HfO2: monoclinic HfO2 with 1 O and 3 H added, in charge state −1, structure 245a16 by PBEsol -> energy difference ΔE with respect to the starting configuration -2.49 eV